WC gives a (100) slab of TiVC (titanium vanadium carbide) [I-4m2, no. 119] (slab thickness = 8.2 Å) a density of states within about 0.2 eV of the Fermi energy of 0.700 states/eV per atom.
hybrid DFT (HSE06) predicts that the La-Fe compound La₂Fe₃ [P-3m1, no. 164] has a density of states within about 0.2 eV of the Fermi energy of 0.832 states/eV per atom, a spin polarization around the Fermi energy of -38.69 % and a maximum spin magnetic moment on a single atom of 2.720 Bohr magnetons.
DFT-PBEsol predicts that the (100) surface of Ba8La [I4/mmm] (12.6 Å film) has a density of states within about 0.2 eV of the Fermi energy of 2.070 states/eV per atom.
HSE12s predicts that a (110) slab of Mo₄BSi [P4/mcc, no. 124] (slab thickness = 8.1 Å) has a density of states within about 0.2 eV of the Fermi energy of 0.575 states/eV per atom.
DFT (LDA) predicts that a (100) slab of Mn₂B (manganese boride) [I4/mcm, no. 140] (slab thickness = 7.5 Å) (remark: doubtful) has a density of states within about 0.2 eV of the Fermi energy of 0.812 states/eV per atom, a spin polarization around the Fermi energy of -3.93 % and a maximum spin magnetic moment on a single atom of 3.268 Bohr magnetons.
DFT-PBEsol predicts that a (111) slab of Mg-Ga compound Mg₃Ga [Pm-3m, no. 221] (slab thickness = 5.0 Å) (remark: doubtful) has a density of states within about 0.2 eV of the Fermi energy of 0.416 states/eV per atom.
DFT-PBEsol predicts that a (101) slab of Mg-La-Y compound Mg₅La₄Y [P4/mmm, no. 123] (slab thickness = 11.4 Å) has a density of states within about 0.2 eV of the Fermi energy of 1.167 states/eV per atom.
hybrid DFT (HSE06) gives a (101) slab of Hf-Fe-Pd compound Hf₅Fe₄Pd [P4/mmm, no. 123] (slab thickness = 9.1 Å) a density of states within about 0.2 eV of the Fermi energy of 0.449 states/eV per atom and a maximum spin magnetic moment on a single atom of 2.601 Bohr magnetons.
EV93 gives the Rh-Co compound RhCo [I4₁/amd, no. 141] a density of states within about 0.2 eV of the Fermi energy of 1.560 states/eV per atom, an average Fermi velocity of 2.459 10⁵ m/s, a spin polarization around the Fermi energy of -15.81 % and a maximum spin magnetic moment on a single atom of 1.979 Bohr magnetons.
vdW-DF-C09 gives a (100) slab of SrRuZnP (strontium ruthenium zinc phosphide) [P4/nmm, no. 129] (slab thickness = 11.8 Å) a density of states within about 0.2 eV of the Fermi energy of 0.471 states/eV per atom.
DFT (r2SCAN) predicts that a (001) slab of ZrB₁₂ (zirconium boride) [Fm-3m, no. 225] (slab thickness = 7.4 Å) has a density of states within about 0.2 eV of the Fermi energy of 0.222 states/eV per atom.
DFT (r2SCAN) gives a (110) slab of Sc₃CuO (scandium copper oxide) [Cmcm, no. 63] (slab thickness = 12.5 Å) a density of states within about 0.2 eV of the Fermi energy of 0.811 states/eV per atom.